{"compound": "diamond cubic Si", "space_group": "Fd-3m", "system": "Au on Si's site next to N on Si's site, charge -1, spin 1/2, about Cs symmetry, nucleus: Si with 3 Si at 2.31 to 2.34 Å and 1 Au at 2.36 Å, 2.36 Å from the atom with the most spin", "method": "PBEsol on HSE06 geometries", "remark": "rough, as it's sensitive to the k-mesh; the isotropic part lacks core polarization", "isotropic HFCC of ²⁹Si [MHz]": 11.5, "axial component b of the ²⁹Si hyperfine tensor (A∥ = a + 2b) [MHz]": 0.32}